Computed values

Q: What does HSE06 give for LaPt₄ (I4/mmm)?
A: The theoretical band gap is 0.0 eV.

Q: What does HISS give for A15 AuTa₃?
A: The theoretical band gap is 0.0 eV.
Experiment gives it a band gap of 0 eV (A15, a metal, no gap).

Task: estimate the r2SCAN+rVV10 result for Cs2BiSbS4 (R3m) (1 + 1 superlattice).
Answer: theoretical band gap 0.8 eV

Q: What does PBEsol+DMFT give for CrGeO₂ (R3̄m)?
A: The theoretical band gap is 0.0 eV.